Simulation summary

Calculations on Ca4Mn3Zn (Pmm2) with r2SCAN yield a density of states within about 0.2 eV of the Fermi level of 0.814 states/eV per atom, a spin polarisation near the Fermi level of -24.08 % and a largest spin moment on one atom of 4.116 μB.
With GW (G0W0@HSE06), we obtain for Li2CaPH (Cmcm) (on the lattice of Li2SrPH) a calculated band gap of 2.48 eV.
Calculations on PuSn2 (Cmmm) with LDA yield a density of states within about 0.4 eV of the Fermi level of 2.411 states/eV per atom and a largest spin moment on one atom of 4.966 μB.
With HSE06, we obtain for AlNbO4 (Cmcm) a formation energy of -2.85 eV/atom.
Calculations on HfPt2S2Se4 (P3m1) with RPA@r2SCAN yield a formation energy of -0.83 eV/atom.
Calculations on Zn2STe (I-42d) with HSE06 yield a mean electron effective mass of 0.15 m_e.
Calculations on Ti2Cr6C4AsP3 (Cm) with SevenNet-0 (machine-learned potential) yield a shear modulus (Hill average) of 56.26 GPa, a Young's modulus (Hill average) of 152.8 GPa, a Poisson's ratio (Hill average) of 0.358, a longitudinal speed of sound in a polycrystal of 6.663 km/s, a transverse speed of sound in a polycrystal of 3.137 km/s and an elastic Debye temperature of 468.1 K.
With HSE06, we obtain for Ba4PtNi (C2/m) (on the lattice of Ba4PtPd) a density of states within about 0.2 eV of the Fermi level of 0.476 states/eV per atom.
With HSE06+D3, we obtain for C8O4Te2 (Pnnm) (+1% biaxial strain in the (001) plane) a volume of 17.2 Å³/atom.
With PBEsol, we obtain for Ti3Co2RuSi3 (Amm2) (remark: doubtful: two programs disagree under PBEsol) an extinction coefficient at 589 nm of 3.768.
Calculations on CoPtPd2 (I-4m2) (on the lattice of CoPtNi2) with HSE12 yield a net magnetic moment of 0.77 μB/atom.
Calculations on MoReTe4 (Pmmn) with TM (remark: doubtful: it includes the strain energy of another functional's geometry) yield a formation energy of -0.13 eV/atom.